{"formula": "Ti2CoNiSi2", "sg": "R3m", "xc": "SevenNet-0 (machine-learned potential)", "remark": "doubtful: it relaxed to a cell whose proportions differ from the given one's by over 8%", "V/N [Å3/atom]": 14.6}
{"formula": "PuAl3", "sg": "R-3m", "case": "+1.2% [11-20] uniaxial strain", "xc": "DFT-PBEsol", "remark": "not the ground state", "mean strain normal to the load axis [%]": -0.300}
{"formula": "Ti4ZnCd", "sg": "Pmmn", "xc": "DFT-PBEsol", "V/N [Å3/atom]": 16.6}
{"formula": "Hf2V3Rh", "sg": "R-3m", "xc": "DFT-PBEsol", "remark": "without LO-TO splitting", "ω_max(Γ) [cm^-1]": 349}